Simulation summary

According to PBE, ordered Sn0.5Ge0.5O2 in Cmmm (+2% biaxial strain in the (001) plane) has a volume of 11.4 Å³ per atom.